DFT results

defect chalcopyrite cadmium gallium selenide (space group #82) | DFT-PBEsol | enthalpy of formation: -0.59 eV/atom
La5Ag (space group P4/mmm), +2% biaxial strain in the (110) plane | DFT-HSE06 | mean density of states in a window of roughly ±0.2 eV centred on EF: 1.408 states/eV per atom | strain energy: 3.360 meV/atom | mean in-plane stress (negative in compression): 0.700 GPa
Mg3Au2Ag (space group #123) | AM05 | enthalpy of formation: -0.46 eV/atom
Co5Al4Si (space group #123) | MACE-MPA-0 (machine-learned potential) | enthalpy of formation: -0.60 eV/atom
tin telluride (space group #194) | DFT-PBEsol | total energy with respect to the NaCl-type structure: 174.7 meV/atom
MoSi2-type Cr2Al, -1.6% isotropic strain within the (110) plane | optB88-vdW | mean atomic volume: 12.2 A^3/atom
1T-tantalum disulfide, +3.6% [11-20] uniaxial strain | r²SCAN+D3(BJ) | average lateral strain: -0.708 %
HfZr2C (space group #65) | DFT-r2SCAN | enthalpy of formation: -0.49 eV/atom
ordered TiS1.75Te0.25 (space group #160) | DFT-PBEsol (remark: doubtful: the gap is so narrow that the bands may be crossed or inverted) | computed bandgap energy: 0.10 eV
W2GeSi3 (space group P4/mmm) | PET-OMAD-S (machine-learned potential) | elastic tensor component C44: 160.5 GPa | ν_VRH: 0.192 | vL (polycrystal): 6.337 km s⁻¹ | transverse wave speed cT in a polycrystalline solid: 3.912 km s⁻¹ | θD^el: 536.1 K
calcium disulfide (space group #71) | DFT (LDA) (remark: doubtful: differences from other cells or methods may come from unequal k-meshes, smearings or other settings; without LO-TO splitting) | highest optical phonon frequency at Γ: 392 cm⁻¹
In2Al2PSb2As (space group #5) | PET-OMAD-S (machine-learned potential) | θD^el: 259.6 K
chromium hexafluoride (space group #148), external pressure of 2 GPa | rVV10 (remark: without LO-TO splitting) | highest optical phonon frequency at Γ: 677 cm⁻¹
CdSc2O4 (space group Fd-3m) | DFT-r2SCAN (remark: doubtful) | hole effective mass (harmonic mean over directions): 0.951 m₀
ZrPt2Se5Te (space group #8) | r²SCAN+D3(BJ) (remark: doubtful) | conduction-band effective mass: 1.54 m₀
CaSn2Te3 (space group #164) | PET-MAD-S 1.6 (machine-learned potential) | shear modulus (VRH average): 23.12 GPa | Young's modulus (Voigt–Reuss–Hill average): 57.90 GPa | elastic tensor component C11: 66.79 GPa | elastic tensor component C12: 19.10 GPa | elastic tensor component C13: 29.91 GPa | elastic tensor component C33: 58.90 GPa